- HfS2 (P63/mmc): HSE06 with spin–orbit coupling intrinsic Seebeck coefficient along the a axis at 900 K -373 uV/K, Seebeck coefficient Sc of the undoped material at 900 K 405 uV/K
- Al₂BiSb (I-42d): HSE06 with spin–orbit coupling S (undoped, τ ∝ 1/DOS, 600 K) -710 uV/K, S (undoped, τ ∝ 1/DOS, 900 K) -451 uV/K